zinc-blende GaSb (F$\bar{4}$3m, cubic), (110)-plane biaxial strain: +3%, cell clamped out of plane by HSE06 (remark: doubtful: the result may have an error that comes from the set-up or the analysis) => theoretical band gap E$_{g}$ 0.24 eV [observed: unstrained GaSb (cubic, F-43m): band gap = 0.7 eV (300 K)]
Sr3FeCu2O6 (C2/m) by PET-OMat-S (machine-learned potential) (remark: without LO-TO splitting) => highest-frequency Γ mode without LO–TO splitting 513 cm-1
ordered In$_{2.5}$Ga$_{0.5}$S$_{4}$ (I$\bar{4}$, tetragonal), at 8 gigapascals by r2SCAN => lattice parameter a 8.467 Å, c 7.555 Å, crystal density 5.521 g/cc, mean nearest-neighbour distance 2.514 Å, shortest In–X distance (X in the first shell) 2.513 Å, longest In bond length in the first coordination shell 2.793 Å
PdPt3S4 (C2/m) by HSE06 => mean atomic volume 16.9 Å3/atom
LaNiMnGe$_{2}$ (F222, orthorhombic) by r2SCAN => mean atomic volume 18.4 Å3/atom
Sr$_{2}$TiSnO$_{6}$ (I4/m, tetragonal) by HSE06 => theoretical band gap E$_{g}$ 4.72 eV
CoPdSn2 (P-3m1) by LDA => density of states N(E) averaged over approximately E$_{F}$ ± 0.2 eV 0.546 states/eV per atom, mean carrier speed at the Fermi energy 6.282 10⁵ m/s
PdPbF6 (R-3), +2% biaxial strain in the (0001) plane by MS2 => theoretical band gap E$_{g}$ 2.26 eV
TiRuNiAl (P4mm, tetragonal) by r2SCAN => formation energy per atom -0.72 eV/atom
MgSe (F$\bar{4}$3m, cubic), at the lattice parameters of MgPo by r2SCAN => theoretical direct gap E$_{g}$,dir 1.966 eV [observed: unstrained MgSe (zinc blende, F-43m): band gap = 4.05 eV (300 K)]
Mg$_{2}$GeSe$_{4}$ (I$\bar{4}$2m, tetragonal) by HSE06 (remark: doubtful) => hole effective mass (harmonic mean over directions) 1.324 m0
Ag$_{2}$CdSiTe$_{4}$ (I$\bar{4}$2m, tetragonal), at the lattice parameters of Ag$_{2}$CdGeTe$_{4}$ by PET-MAD-S 1.6+D3(BJ) (machine-learned potential) => lowest Γ-point phonon frequency excluding acoustic modes (imaginary reported as negative) 34.56 cm-1
MgTiAu$_{2}$Si$_{2}$ (P$\bar{6}$m2, hexagonal), at the lattice parameters of MgScAu$_{2}$Si$_{2}$ by HSE06 => density of states N(E) averaged over approximately E$_{F}$ ± 0.2 eV 0.237 states/eV per atom, maximum local spin moment 0.075 μB
CdO (Pm-3m) by HSE06 (remark: doubtful: it includes the strain energy of another functional's geometry) => formation energy per atom -0.60 eV/atom [observed: CdO (Fm-3m): formation enthalpy = -254.6 kJ/mol (298 K)]
Ti$_{2}$Co (I4/mmm, tetragonal), at 8 gigapascals by PBEsol => magnetic moment per atom 0.04 μ_B/atom
BaMnAs (P4/nmm, tetragonal) by HSEsol (remark: doubtful: it relaxed to a cell whose proportions differ from the given one's by over 8%) => theoretical band gap E$_{g}$ 0.00 eV